First-principles data

With MACE-MPA-0 (machine-learned potential), we obtain for Ta3Ti3WCo5 (space group No. 44) a compression modulus of 196 GPa.
Calculations on Cs2MgCdSb2 (space group No. 115) with PET-OMat-S (machine-learned potential) yield a compression modulus of 16 GPa.
With PET-OMAD-S (machine-learned potential), we obtain for HfNb2Sn (space group No. 11) (remark: doubtful) a compression modulus of 133 GPa.
With GFN1-xTB (tight binding), we obtain for Ga6Al4P8SbAs (space group No. 6) a compression modulus of 68 GPa.
With rVV10, we obtain for V2CS2 (space group No. 164) a compression modulus of 76 GPa.
With MACE-MPA-0 (machine-learned potential), we obtain for In2CrTeO8 (space group No. 65) a compression modulus of 151 GPa.
Calculations on PtCu4Ga (space group No. 164) with DFT-PBEsol yield a compression modulus of 175 GPa.
With DFT-PBEsol, we obtain for ordered ScTe0.5S0.5 (space group No. 194) a compression modulus of 90 GPa.
Calculations on Cd4HgS2Te2Se (space group No. 8) with PET-OMAD-S (machine-learned potential) yield a compression modulus of 49 GPa.
Calculations on SrTiF6 (space group No. 166) with DFT-PBEsol yield a compression modulus of 63 GPa.
Calculations on Sc3Ir2Zn (space group P4/mmm) with DFT-PBEsol yield a compression modulus of 132 GPa.
With DFT-PBEsol, we obtain for Sc3Ru3Ge2Si (space group No. 189) a compression modulus of 165 GPa.
With DFT-PBEsol, we obtain for La3RhO7 (space group Cmcm) a compression modulus of 122 GPa.
With PET-OMat-S (machine-learned potential), we obtain for MgIr2Zn6 (space group R-3m) a compression modulus of 128 GPa.
Calculations on W4ReMo3Sn4 (space group No. 38) with DFT-PBEsol yield a compression modulus of 169 GPa.
With PET-OMat-S (machine-learned potential), we obtain for Li4Ga4S4TeSe3 (space group No. 1) a compression modulus of 38 GPa.
With MEAM (force field), we obtain for Mn6Fe3CoNi2 (space group No. 8) a compression modulus of 160 GPa.
With DFT-PBEsol, we obtain for MnCo4Ni4 (space group I4/mmm) a compression modulus of 212 GPa.
Calculations on V9MoW (space group Cm) with PET-OMat-S (machine-learned potential) yield a compression modulus of 184 GPa.
Calculations on Y4ScCu5 (space group No. 123) with DFT-PBEsol yield a compression modulus of 82 GPa.
With DFT-PBEsol, we obtain for Mg2Y3Sc (space group No. 123) a compression modulus of 43 GPa.
With DFT-PBEsol, we obtain for BaSrMg12Zn8 (space group No. 187) a compression modulus of 44 GPa.
Calculations on Pt3TeS4Se (space group No. 146) with rVV10 yield a compression modulus of 52 GPa.
With MACE-MPA-0 (machine-learned potential), we obtain for W2Cr (space group No. 63) a compression modulus of 332 GPa.
With PET-OMat-S (machine-learned potential), we obtain for Nb3Ge2 (space group No. 127) a compression modulus of 174 GPa.
Calculations on CuAgZnSiS4 (space group No. 7) with PET-OMat-S+D3(BJ) (machine-learned potential) yield a compression modulus of 78 GPa.
With PET-OMAD-S (machine-learned potential), we obtain for Cu6BiAsTe8 (space group No. 38) a compression modulus of 55 GPa.
Calculations on La2AgCu (space group No. 123) with DFT-PBEsol yield a compression modulus of 57 GPa.
Calculations on CaIr2Zn4 (space group No. 139) with DFT-PBEsol yield a compression modulus of 144 GPa.
Calculations on Cd4Hg2SeSTe4 (space group No. 21) with DFT-PBEsol yield a compression modulus of 46 GPa.
Calculations on TaIrCo (space group P63/mmc) with hybrid DFT (HSE06) yield a compression modulus of 313 GPa.
Calculations on PbCd3Se4 (space group No. 8) with DFT-PBEsol yield a compression modulus of 34 GPa.